First-principles data

formula, space group, system, theory, frequency of the softest non-translational phonon mode in a small supercell under 18% tensile strain (negative values denote imaginary modes) [THz]
intermetallic NbAl3, No. 139, "D022 structure, in uniaxial strain normal to (110), lateral lattice held", r2SCAN meta-GGA, 1.69